Simulation summary

Q: What does r2SCAN give for Ti on the Si site at the (111) twin boundary in MnP-type NiSi (number of solute atoms per unit GB area = 0.88 nm⁻²) (remark: not checked against measurements)?
A: The segregation energy from the same sort of site in bulk NiSi (negative if bound) (most stable site) is -0.43 eV.